{"formula": "CaCl2-type CaBr2", "sg": "Pnnm", "xc": "HSE06@PBE", "theoretical direct band gap [eV]": 5.966}
{"formula": "Al3PAs2", "sg": "P3m1", "case": "at 3 GPa", "xc": "PBE0", "theoretical direct band gap [eV]": 3.848}
{"formula": "Pb2BiTaO6", "sg": "Pmm2", "xc": "rev-vdW-DF2", "theoretical direct band gap [eV]": 1.608}
{"formula": "GeSSe", "case": "sheet", "xc": "HSE03", "theoretical direct band gap [eV]": 1.284}
{"formula": "H", "sg": "Cmmm", "case": "+0.75% shear strain between [010] and [100]", "xc": "rev-vdW-DF2", "theoretical direct band gap [eV]": 8.665, "experimental value": "unstrained H2 (solid, P63/mmc): band gap = 15.0 eV (solid molecular hydrogen)"}
{"formula": "LuScSi2Se7", "sg": "C2", "case": "at 8 GPa", "xc": "DFT-r2SCAN", "theoretical direct band gap [eV]": 1.429}
{"formula": "Sn2GeSi3N8", "sg": "Pm", "xc": "DFT-PBE", "theoretical direct band gap [eV]": 1.803}
{"formula": "CdZnSn2O6", "sg": "R3", "xc": "HSE06+D3(BJ)", "theoretical direct band gap [eV]": 2.835}
{"formula": "tetragonal perovskite PbTiO3", "case": "+0.75% biaxial strain in the (100) plane", "xc": "PBE0", "theoretical direct band gap [eV]": 4.349}
{"formula": "ordered Sn0.5Si0.5C", "sg": "P-4m2", "case": "-0.8% uniaxial strain along [100]", "xc": "DFT-PBE", "theoretical direct band gap [eV]": 1.982}
{"formula": "ordered InP0.5Sb0.5", "sg": "P-4m2", "xc": "HSE03+SOC", "remark": "doubtful: the k-points may have missed a band edge, or a crossing of bands", "theoretical direct band gap [eV]": 0.157}
{"formula": "KMgAs", "sg": "P4/nmm", "xc": "PBE0@PBE", "theoretical direct band gap [eV]": 2.615}